| crystal | space group | system | theory | remark | result |
|---|---|---|---|---|---|
| monoclinic zirconia | P21/c | point defect C_O, at the O site with 3 Zr neighbors (average distance 2.09 Å), spin moment 1 μB in the +3 charge state and 2 μB in the +2 charge state | HSE06 | it has rearranged away from the named sites; one charge is never the lowest (negative U); the spin is unsure; other motions may carry the capture; the carrier changes its orbital on the way; one vibration describes it poorly; the host also self-traps holes; from an extrapolated curve; such barriers missed their lab check, and real ones can be far lower | Marcus barrier height for hole trapping at the defect with charge +2 0.01 eV |
| wurtzite AlN | P63mc | Ir on Al's site, net spin 1 μB at charge +1 and 2 μB at charge 0 | r2SCAN | such barriers missed their lab check, and real ones can be far lower | electron capture barrier from Marcus theory (initial charge state +1) 2.16 eV; Marcus barrier height for hole trapping at the defect with charge 0 0.52 eV |